When a slab model of the cubic ZrO2 (110) surface (Fm-3m, free-standing, 12 cation layers) (both faces clean, not allowed to lower its symmetry) is calculated with r2SCAN+rVV10 (remark: not checked against measurements; keeps its phase only while its symmetry is held), the effective coordination number (ECN) in cation layer 1 from the surface, top and bottom averaged is 5.7, the effective coordination number (ECN) in cation layer 2 from the surface, top and bottom averaged is 7.5, the effective coordination number (ECN) in cation layer 3 from the surface, top and bottom averaged is 7.9, the effective coordination number (ECN) in cation layer 4 from the surface, top and bottom averaged is 8.0, the effective coordination number (ECN) in cation layer 5 from the surface, top and bottom averaged is 8.0 and the effective coordination number (ECN) in cation layer 6 from the surface, top and bottom averaged is 8.0. We ran r2SCAN+rVV10 on a free-standing (112) film of 8 cation layers cut from tetragonal (P42/nmc) Hf0.5Zr0.5O2 (indexed on a 3.6 × 3.6 × 5.2 Å cell, Hf and Zr in alternate planes, at -3% biaxial strain, bare) (remark: not checked against measurements; the film left that phase as it relaxed, and what it became depends on the search) and found that its effective coordination number (ECN) in cation layer 1 from the surface, top and bottom averaged is 5.2, its effective coordination number (ECN) in cation layer 2 from the surface, top and bottom averaged is 6.4, its effective coordination number (ECN) in cation layer 3 from the surface, top and bottom averaged is 6.5 and its effective coordination number (ECN) in cation layer 4 from the surface, top and bottom averaged is 6.45. We ran r2SCAN+rVV10 on a substrate-free HfO2 film 8 cation layers thick, cut parallel to the (011) plane of the monoclinic P21/c crystal (HF uptake: 3 per 37 Å² per face) (remark: not checked against measurements) and found that its effective coordination number (ECN) in cation layer 1 from the surface, top and bottom averaged is 6.5, its effective coordination number (ECN) in cation layer 2 from the surface, top and bottom averaged is 6.5, its effective coordination number (ECN) in cation layer 3 from the surface, top and bottom averaged is 6.7 and its effective coordination number (ECN) in cation layer 4 from the surface, top and bottom averaged is 6.7.